Formula  Case  Method  Remark  Result
vitreous Nb2O5  reaction Nb-O + HBr → Nb-Br + H-O of one molecule with one Nb-O bond, at a typical Nb–O–Nb linkage of 151°, breaking bond 1.91 Å, target Nb bonded to 5 O, leaving O to 2 Nb  r2SCAN+rVV10  a learned potential made the glass; other bonds change too; the molecule splits at another bond first; the attacked bond doesn't fully break  ZPE(products) − ZPE(free reactant molecule) − ZPE(empty glass) 0.15 eV
monoclinic HfO2(-111) bearing 2.3 terminal OH and 2.3 bridging OH per nm² (hydroxylated)  reaction O-H* + O-SiCl3* → (O)2SiCl2* + HCl (later ligand exchange; following O-H* + SiCl4 → O-SiCl3* + HCl; the grafted Si is bonded to two O of the surface), calculated in a cell of 1.31 square nanometers  r2SCAN+rVV10  other bonds change too  ΔZPE (reactants → separated products) -0.14 eV
otherwise unpassivated Ge(001)-(2×1)  reaction Br* + H* → HBr(g) (recombinative desorption) at facing atoms of two dimer rows (Ge-Br and Ge-H), cell cross-section 2.56 nm² parallel to the surface  r2SCAN+rVV10  -  zero-point vibrational contribution to the energy of reaction to the separated products -0.06 eV
vitreous Zn2SiO4  reaction Zn-O + HCl → Zn-Cl + H-O of one molecule with one Zn-O bond, one representative scissile bond (2 Å), attacked Zn centre bound to 5 O, leaving-group O bound to 4 Zn at 87°, 119° and 126° to the scissile bond  r2SCAN+rVV10  a learned potential made the glass; other bonds change too; the molecule falls apart with no barrier; includes a lasting rearrangement of the glass  ZPE(products) − ZPE(free reactant molecule) − ZPE(empty glass) 0.18 eV